Crystal & Case & Method & Density of states within about 0.2 eV of the Fermi level [states/eV per atom] \\
\hline
HfIrSn & (110)-oriented film, about 9 Å thick, with Pt for the outermost Ir & r2SCAN & 0.906 \\